r2SCAN+rVV10 predicts that the band of the Si-O stretch of OH bonded to Si (mixed with the antisymmetric Si-O stretch of OH bonded to Si; the higher in wavenumber of 2 such; 3 modes per cell) at the reacting site after the step O-H* + HfCl4 → O-HfCl3* + HCl on α-quartz SiO2(0001) with 9.7 geminal silanols per nm² (1.4 nm² cell) (remark: such values missed their lab check in r2SCAN+rVV10; the product may have lower forms) has a harmonic wavenumber of the band's lowest mode of 953 cm-1 and a harmonic wavenumber of the band's highest mode of 970 cm-1.